DFT results

Mn2CoNi in Pmmm (at 12 GPa) was studied in PBEsol, where its DOS within ~0.4 eV of EF equals 1.232 states/eV per atom and its largest atomic spin magnetic moment equals 1.911 μB.
Li2Y in #227 was studied in LDA, where its crystallographic density Dx equals 2.614 g/cm^3, its average nearest-neighbour interatomic distance equals 3.011 Å, its unit-cell parameter a equals 8.053 Å and its ⟨dNN⟩ (Y site, 16-fold coordination) equals 3.376 Å.
Within PBEsol, Ge4Si in #74 (under biaxial strain of -2% in the (010) plane) is found to have a unit-cell parameter a of 4.019 Å, a lattice constant b of 3.899 Å, a lattice parameter c of 27.42 Å, a crystallographic density Dx of 4.924 g/cm^3, an average nearest-neighbour interatomic distance of 2.394 Å and a minimum first-shell coordination distance d_min of Ge of 2.374 Å.
GeSnO4 in #65 was studied in r2SCAN, where its orientationally averaged effective hole mass (harmonic average) equals 1.380 m_e.